Simulation summary

[r2SCAN+rVV10] P21/c Hf0.5Zr0.5O2 with 6.25% of the cations replaced by Ti, epitaxial constraint: polar phase (111), biaxial strain +2%, orientation of lowest energy for this phase, 1 SQS, Hf15Zr15Ti2O64: average Bader charge of Ti = 2.35 e, average Bader charge of Hf = 2.72 e, average Bader charge of Zr = 2.68 e, average Bader charge of O = -1.34 e